Calculated properties

A sheet of SnGeBi4Se8 was studied in r²SCAN, where its lattice constant a equals 4.105 Å, its lattice constant b equals 7.109 Å and its height between the outermost atoms equals 10.97 Å. gallium oxide in R$\bar{3}$ was studied in GGA-PBEsol, where its lattice constant a equals 5.035 Å, its lattice constant c equals 13.90 Å, its density equals 6.118 g/cm³, its mean distance to the nearest neighbour equals 1.919 Å and its mean distance from Ga to its 3 nearest neighbours equals 1.948 Å. When Ga2O3 (corundum, R-3c) is measured, the density is 6.44 g/cm³ (calculated from unit cell). Within GGA-PBE, hafnium on the titanium site in SrPbTi$_2$O$_6$ (strontium lead titanium oxide) in I4mm (on 1 of 6 sublattice sites) is found to have a lattice constant a of 5.599 Å, a lattice constant c of 8.304 Å, a mean distance from the doped site to its 5 nearest neighbours of 2.040 Å and a change in volume per atom of 1.258 %. SrEuGe4 in I-4m2 was studied in GGA-PBEsol, where its lattice constant a equals 4.473 Å, its lattice constant c equals 14.21 Å, its density equals 6.192 g/cm³, its mean distance to the nearest neighbour equals 2.693 Å and its mean distance from Ge to its 3 nearest neighbours equals 2.478 Å.